Computed values

TaMoIr2Co4 [Amm2, no. 38], neutral vacant Ta site (Va(Ta)), 32-site supercell, all Δμ = 0 relative to the elemental phases
functional: r2SCAN
defect formation energy: 3.58 eV

ordered Si0.5Sn0.5 [P2/m, no. 10], neutral vacant Si site (Va(Si)) (site 3 of 3), supercell of 24 atoms, under tin-rich conditions
functional: N12
remark: doubtful: it includes the strain energy of another functional's geometry
defect formation energy: 0.45 eV

InGa2Al5N8 [C222], neutral H interstitial, 32-atom cell, from the pure elements
functional: PBEsol
defect formation energy: 2.37 eV

Rb2K2OBr2 [I4/mmm, no. 139], neutral vacant O site (Va(O)), 35-site supercell, all Δμ = 0 relative to the elemental phases
functional: r²SCAN+D3(BJ)-ATM
defect formation energy: 5.00 eV

Li3BaTa4O12 [Im-3, no. 204], neutral Ta-on-Li antisite (Ta(Li)), 40-site supercell, all Δμ = 0 relative to the elemental phases
functional: PBEsol
defect formation energy: 4.40 eV

CaRhSiN [P4/nmm], neutral N-on-Si antisite, 32-atom cell, from the pure elements
functional: LAK
remark: doubtful: it includes the strain energy of another functional's geometry
defect formation energy: 3.14 eV

Sc3PTe [P-1, no. 2], neutral vacant Sc site (Va(Sc)) (site 1 of 3), 30-site supercell, all Δμ = 0 relative to the elemental phases
functional: HSE06
remark: doubtful: it includes the strain energy of another functional's geometry
defect formation energy: 1.41 eV

Mn3ZnC2 [P63/mmc, no. 194], neutral vacant Mn site (Va(Mn)) (3-fold site), 48-site supercell, all Δμ = 0 relative to the elemental phases
functional: HSE06
remark: doubtful: it includes the strain energy of another functional's geometry
defect formation energy: 2.32 eV

Hf2Nb2C3 [P-1, no. 2], neutral interstitial Hf (Hf(i)), 35-site supercell, all Δμ = 0 relative to the elemental phases
functional: PBEsol
defect formation energy: 6.37 eV

ordered Zr2CSi0.5Sn0.5 [P-6m2, no. 187], neutral Si-on-C antisite (Si(C)), 32-site supercell, all Δμ = 0 relative to the elemental phases
functional: vdW-DF3-opt2
remark: doubtful: it includes the strain energy of another functional's geometry
defect formation energy: 2.46 eV

TaWMo5 [I4mm, no. 107], neutral vacant W site (Va(W)), 35-site supercell, all Δμ = 0 relative to the elemental phases
functional: PET-OMat-S (machine-learned potential)
defect formation energy: 3.54 eV

Au9AgIn2 [P4/mmm, no. 123], neutral vacant Au site (Va(Au)) (site 4 of 4), 24-site supercell, all Δμ = 0 relative to the elemental phases
functional: PBEsol
defect formation energy: 0.52 eV

NbAu4Ag [P4/mmm], neutral Ag vacancy, 24-atom cell, from the pure elements
functional: optB88-vdW
remark: doubtful: it includes the strain energy of another functional's geometry
defect formation energy: 0.78 eV

Fe5Al4Si [P4/mmm, no. 123], neutral Fe-on-Al antisite (Fe(Al)) (14-fold site), 40-site supercell, all Δμ = 0 relative to the elemental phases
functional: PET-OMat-S (machine-learned potential)
defect formation energy: 0.66 eV

ordered Mg0.4Zn0.6S [Imm2, no. 44], neutral vacant Zn site (Va(Zn)) (site 2 of 2), 30-site supercell, all Δμ = 0 relative to the elemental phases
functional: r²SCAN+D3(BJ)
remark: doubtful: it includes the strain energy of another functional's geometry
defect formation energy: 4.94 eV

CsRbAg2HfSe4 [P2, no. 3], neutral vacant Hf site (Va(Hf)), 36-site supercell, all Δμ = 0 relative to the elemental phases
functional: TM
remark: doubtful: it includes the strain energy of another functional's geometry
defect formation energy: 6.70 eV

HfZrCS [P-3m1, no. 164], neutral vacant Hf site (Va(Hf)), 32-site supercell, all Δμ = 0 relative to the elemental phases
functional: MS-B86bl
remark: doubtful: it includes the strain energy of another functional's geometry
defect formation energy: 4.22 eV

NaCdSbS3 [C2/c, no. 15], neutral vacant S site (Va(S)) (6-fold site), 24-site supercell, all Δμ = 0 relative to the elemental phases
functional: PET-OMat-S (machine-learned potential)
defect formation energy: 1.91 eV

ordered Cd0.5Zn0.5S0.8Se0.2 [Cm, no. 8], neutral vacant Zn site (Va(Zn)) (site 5 of 5), 40-site supercell, all Δμ = 0 relative to the elemental phases
functional: SOGGA
remark: doubtful: it includes the strain energy of another functional's geometry
defect formation energy: 4.01 eV

Ta5W4Pd [P4/mmm, no. 123], neutral vacant Ta site (Va(Ta)) (next to 4 Pd, 6 Ta and 4 W), 40-site supercell, all Δμ = 0 relative to the elemental phases
functional: r2SCAN
defect formation energy: 2.41 eV

La2Pt4AuSn3 [P-4m2], neutral Pt-on-La antisite, 30-atom cell, from the pure elements
functional: r2SCAN
remark: doubtful: it includes the strain energy of another functional's geometry
defect formation energy: 3.83 eV

Mg3Y3IrCuZn [P3, no. 143], neutral vacant Y site (Va(Y)), 27-site supercell, all Δμ = 0 relative to the elemental phases
functional: PBEsol
defect formation energy: 2.95 eV

ordered TaWS1.5Se2.5 [P3m1, no. 156], neutral Se-on-W antisite (Se(W)) (site 1 of 2), 48-site supercell, all Δμ = 0 relative to the elemental phases
functional: rVV10
defect formation energy: 4.46 eV

6H-BaFeO3 [P63/mmc, no. 194], neutral vacant Fe site (Va(Fe)) (site 1 of 2), 30-site supercell, all Δμ = 0 relative to the elemental phases
functional: PBEsol
defect formation energy: 4.10 eV

Ba3YHf2O9 [P-3m1, no. 164], neutral vacant Ba site (Va(Ba)) (site 2 of 2), 30-site supercell, all Δμ = 0 relative to the elemental phases
functional: PET-OMAD-S (machine-learned potential)
defect formation energy: 9.03 eV

Al7P5As2 [R3m, no. 160], neutral vacant As site (Va(As)) (site 1 of 2), 56-site supercell, all Δμ = 0 relative to the elemental phases
functional: r2SCAN
defect formation energy: 4.30 eV

ordered Hf0.5Ti0.5SeTe [P-3m1, no. 164], neutral vacant Te site (Va(Te)), 54-site supercell, all Δμ = 0 relative to the elemental phases
functional: LDA
remark: doubtful: it includes the strain energy of another functional's geometry
defect formation energy: 2.91 eV

Hf2RuGe2 [P4/mbm, no. 127], neutral vacant Hf site (Va(Hf)), 30-site supercell, all Δμ = 0 relative to the elemental phases
functional: PBEsol
defect formation energy: 2.96 eV

SrPd2SnAs [P4/nmm, no. 129], neutral vacant Sn site (Va(Sn)), 30-site supercell, all Δμ = 0 relative to the elemental phases
functional: PBEsol
remark: doubtful: it relaxed to a cell whose proportions differ from the given one's by over 8%
defect formation energy: 2.23 eV

ScZn2 [P6/mmm], neutral Zn vacancy, 36-atom cell, Sc-rich
functional: HSE06
remark: doubtful: it includes the strain energy of another functional's geometry
defect formation energy: 1.23 eV

TiHfTaSe6 [P1, no. 1], neutral vacant Se site (Va(Se)) (next to 2 Hf and 1 Ta), 36-site supercell, all Δμ = 0 relative to the elemental phases
functional: PET-OMAD-S (machine-learned potential)
remark: doubtful: it includes the strain energy of another functional's geometry
defect formation energy: 2.56 eV

SnGe13 [P1, no. 1], neutral vacant Ge site (Va(Ge)) (site 2 of 13), supercell of 28 atoms, under tin-rich conditions
functional: r²SCAN+rVV10
defect formation energy: 2.75 eV